| formula | system | functional | remark | gas-phase electronic part of the Gibbs energy barrier at 25 °C [kJ/mol] | continuum solvation part of the Gibbs energy barrier at 25 °C [kJ/mol] | zero-point part of the Gibbs energy barrier at 25 °C [kJ/mol] | thermal enthalpy part of the Gibbs energy barrier at 25 °C [kJ/mol] | entropic (-TΔS) part of the Gibbs energy barrier at 25 °C [kJ/mol] |
|---|---|---|---|---|---|---|---|---|
| oxidation of the Si–Si bond in the silicon cluster model SiH2(SiH3)-SiH3 by ClO⁻ in aqueous solution | 3 additional explicit water molecules, 1 M etchant, stepwise oxidation | ωB97M-V/SMD//B3LYP-D4 | this method missed its lab check | -63.4 | 61.9 | 7.1 | -0.7 | 55.2 |
| the aqueous oxidation of the Si-Si bond of SiH(SiH3)F-SiH3 (a cluster model of silicon) by HO2⁻ | 3 further explicit waters, etchant at 1 mol/L, multistep oxidation | ωB97M-V/SMD//B3LYP-D4 | this method missed its lab check; rough, as its top isn't a saddle | 66.1 | -21.6 | -7.5 | 0.6 | -1.7 |
| aqueous cleavage of the Si-Si bond of Si(AsH2)(SiH3)(OH)-SiH3 (a cluster model of silicon with arsenic) by HF2⁻ | microsolvated by 3 extra waters, 1 mol/L etchant, associative route | ωB97M-V/SMD//B3LYP-D4 | this method missed its lab check | -89.2 | 96.1 | 7.6 | -1.5 | 58.6 |
| wet-etch reaction in which liquid water breaks the Si-Si bond of silicon modeled as a Si(OH)3-SiH3 cluster | neat H₂O, associative path, 4 added explicit H₂O | ωB97M-V/SMD//B3LYP-D4 | this method missed its lab check | 38.1 | -1.0 | 6.2 | -3.4 | 52.9 |
| Si-O bond breaking by F⁻(aq) in SiO2 modeled as a Si(OSiH3)2F-OSiH3 cluster | microsolvated by 3 extra waters, 1 mol/L etchant, associative route | ωB97M-V/SMD//B3LYP-D4 | this method missed its lab check | -30.4 | 21.6 | 7.6 | -13.6 | 91.6 |
| aqueous cleavage of the Si-Ge bond of Si(OSiH3)(GeH3)2-GeH3 (a cluster model of SiGe under its native oxide) by water | +3 explicit H2O, pure H2O, direct, no adduct | ωB97M-V/SMD//B3LYP-D4 | this method missed its lab check; ωB97M-V's barriers for Ge and SiGe are far above those from measured etch rates | 92.0 | -51.2 | -2.1 | -0.7 | 48.2 |
| wet-etch step in which aqueous HF2⁻ breaks the Si-Ge bond of the SiGe cluster model Si(OH)3-GeH3 | microsolvated by 3 extra waters, 1 mol/L etchant, associative route | ωB97M-V/SMD//B3LYP-D4 | this method missed its lab check; ωB97M-V's barriers for Ge and SiGe are far above those from measured etch rates | -96.9 | 71.5 | 12.4 | -1.3 | 54.5 |
| aqueous oxidation of the Si-Si bond of SiH2(OH)-SiH2CH3 (a cluster model of carbon-doped silicon) by H2O2 | 3 additional explicit water molecules, 1 M etchant, stepwise oxidation | ωB97M-V/SMD//B3LYP-D4 | this method missed its lab check | -1.1 | 54.7 | 3.7 | -4.9 | 61.6 |